Ag4P2Sr (R-3m) was studied in r²SCAN, where its bulk modulus equals 72 GPa.

Within r²SCAN, Sr4N2Se (Cmcm) is found to have a bulk modulus of 54 GPa.

Within r²SCAN, F6GaInSi (P3m1) is found to have a bulk modulus of 18 GPa.

Within r²SCAN, CaAl2Si2O8 (P21) is found to have a bulk modulus of 77 GPa. Experimentally, CaAl2Si2O8 (Ca-feldspar, P-1) has a bulk modulus of 85 GPa.

Within r²SCAN+U, MnO7Sc3 (P21) is found to have a bulk modulus of 185 GPa.

Ca2IrGa6 (C2/m) was studied in r²SCAN, where its bulk modulus equals 83 GPa.

CrMn3N (Pmn21) was studied in r²SCAN, where its bulk modulus equals 90 GPa.

Within r²SCAN, AlCaMg (Imma) is found to have a bulk modulus of 43 GPa.

Sc2AlGe2 (P4/mbm) was studied in r²SCAN, where its bulk modulus equals 99 GPa.

PtSi2Sr (Cmcm) was studied in r²SCAN, where its bulk modulus equals 99 GPa.

Within r²SCAN, LaRhIn4 (Cmcm) is found to have a bulk modulus of 76 GPa.

Within r²SCAN, Ga7AlO12 (P-1) is found to have a bulk modulus of 185 GPa.

LaP2Rh5 (Immm) was studied in r²SCAN, where its bulk modulus equals 190 GPa.

PbSr (Cmcm) was studied in r²SCAN, where its bulk modulus equals 32 GPa.

Within r²SCAN, Bi2Pd3S2 (I213) is found to have a bulk modulus of 72 GPa.

ordered Mg0.625Hg0.375 (P63/mcm) was studied in r²SCAN, where its bulk modulus equals 47 GPa.

InPdTb (P-62m) was studied in r²SCAN, where its bulk modulus equals 96 GPa.

Mg3Rh3Zn (Cmmm) was studied in r²SCAN, where its bulk modulus equals 101 GPa.

BaGaS4Sb (P21/m) was studied in r²SCAN+rVV10, where its bulk modulus equals 20 GPa.

Sr4OF6 (P42/nmc) was studied in r²SCAN, where its bulk modulus equals 70 GPa.

B2GeO5 (P1) was studied in r²SCAN+rVV10, where its bulk modulus equals 28 GPa.

AgAu2La8 (C2/m) was studied in r²SCAN, where its bulk modulus equals 36 GPa.

AgGa2Sr8 (C2/m) was studied in r²SCAN, where its bulk modulus equals 18 GPa.

Within r²SCAN, orthorhombic neodymium gallate is found to have a bulk modulus of 187 GPa. Measurements on it find a bulk modulus of 177 GPa (GdFeO3-type perovskite, isothermal, from high-pressure compression).